Mn4Zn5 (I4/mmm)
functional: DFT (r2SCAN)
per-atom electron population of the occupied Mn(3d) states: 5.7
occupied Mn 3d band center relative to the Fermi level: -3.32 eV
per-atom electron population of the occupied Zn(3d) states: 10
occupied Zn 3d band center relative to the Fermi level: -7.71 eV